Computed values

With r2SCAN+U, we obtain for MgNi2O4 (magnesium nickel oxide) in No. 51 a theoretical Eg of 1.09 eV.
With DFT (r2SCAN), we obtain for O28 Re1 S4 Sb5 in No. 2 a mean atomic volume of 12.5 Å^3/atom.
Calculations on Na15CuMo8O32 in R-3m with DFT (r2SCAN) yield a D_calc of 3.81 g/cm3, an E_compound − E_competing phases of 12 meV per atom and an E_coh of 4.96 eV atom⁻¹.
With r2SCAN+rVV10, we obtain for the (001) face of SrCaHf2O6 (strontium calcium hafnium oxide) in No. 26 a surface energy of 1.68 J/m².